First-principles data

| Crystal | Symmetry | Case | Method | Remark | Result |
|---|---|---|---|---|---|
| Zr3Ta4C7 | Cm | substitutional Hf impurity at the Zr site (site 2 of 3), sublattice concentration 1/9 | BEEF-vdW | doubtful: it includes the strain energy of another functional's geometry | substitution energy -0.19 eV |
| TaTe2 | P-6m2 | two-dimensional (2D) nanosheet, 4L | r2SCAN+D3(BJ) | - | mean nearest-neighbour (NN) spacing 2.792 Å; height difference Δz between the highest and lowest atoms 24.41 Å; mean interlayer spacing ⟨d⟩ 6.927 Å |
| ordered Hf0.6Ti0.4Se1.6Te0.4 | Cm | - | r2SCAN+D3(BJ) | - | atomic volume 25.3 Å³ per atom |
| ordered Cd0.25Hg0.75Se | Pmn2_1 | substitutional P impurity at the Se site (site 1 of 3), sublattice concentration 1/16 | HSE06 | doubtful | net spin magnetic moment per cell 0.250 μB; largest local spin magnetic moment μ_spin 0.043 μB |